DFT results

* hexagonal GaN, complex of a Mg-on-Ga substitution and F at an interstitial site (Mg(Ga)–F(i)), charge -1, spin 1/2, about Cs symmetry, nucleus: Ga with 4 N at 1.89 to 1.96 Å, 1.89 Å from the atom with the most spin: DD-PBE0 on HSE06 geometries nuclear quadrupole coupling constant (NQCC) of gallium-69 18.8 MHz, local spin population from Voronoi analysis -0.001 electrons